Computed values

Task: estimate the PBEsol result for GaV₄C₂P [P-6m2].
Answer: E_f -0.71 eV per atom

Q: What does HISS give for V₂LuLaO₈ [I-4m2]?
A: The theoretical Eg^dir is 5.432 eV, the polycrystalline shear modulus in the Voigt-Reuss-Hill approximation is 47.85 GPa, the Young's modulus E in the Hill approximation is 128.2 GPa, the single-crystal elastic constant C11 is 234.5 GPa, the single-crystal elastic constant C12 is 43.59 GPa and the single-crystal elastic constant C13 is 86.68 GPa.